Computed values

1. LiNbTcN₃ in P6₃mc: r2SCAN E_form -0.7 eV/atom
2. YAu₈Al₄ in I4/mmm: r2SCAN E_form -0.5 eV/atom
3. M′-samarium tantalate: r2SCAN E_form -3.5 eV/atom
4. Cs₄Cu₂Cd₅S₈ in C2: r2SCAN E_form -1.0 eV/atom